Simulation summary

| crystal | symmetry | system | method | remark | result |
|---|---|---|---|---|---|
| CrPt₆Sb | P4/mmm | - | HISS | - | DOS within ~0.4 eV of EF 0.249 states/eV per atom; spin polarization around the Fermi energy -32.30 %; maximum atom-resolved spin moment 3.521 Bohr magnetons |
| Ba₂InTe₄ | P2₁/m | - | HISS | - | DOS within ~0.4 eV of EF 0.059 states/eV per atom |
| Ni₆MnFe₅ | Cm | - | DFT (r2SCAN) | - | DOS within ~0.4 eV of EF 0.761 states/eV per atom; spin polarization around the Fermi energy -60.82 %; maximum atom-resolved spin moment 3.558 Bohr magnetons |
| Ca₂Au₄Zn₃Ga | C222 | nickel incorporated on the gold sublattice (site 3 of 3), 1 of 12 replaced | DFT (PBEsol) | - | DOS within ~0.4 eV of EF 0.439 states/eV per atom |
| CaYIr₄ | F4̄3m | neutral interstitial hydrogen, 24-site supercell | OFR2 | - | DOS within ~0.4 eV of EF 0.744 states/eV per atom |
| spinel Mg₂VO₄ | - | palladium incorporated on the vanadium sublattice, 1 of 4 replaced | DFT (PBEsol) | doubtful | DOS within ~0.4 eV of EF 0.358 states/eV per atom; total magnetic moment per cell 3.205 Bohr magnetons; maximum atom-resolved spin moment 1.126 Bohr magnetons |
| RuIr₃ | C2/m | indium incorporated on the iridium sublattice (site 3 of 3), 1 of 24 replaced | DFT (PBEsol) | - | DOS within ~0.4 eV of EF 0.893 states/eV per atom |
| TaNi₆Ga | P4/mmm | - | hybrid DFT (HSE06) | doubtful: the average over energy may be far from the value at the Fermi level itself, and can even change the other way | DOS within ~0.4 eV of EF 0.160 states/eV per atom |